Calculated properties

Crystal  Space group  Theory  Calculated band gap [eV]
RbNa$_2$VS$_4$  I-42m  r²SCAN+rVV10  1.62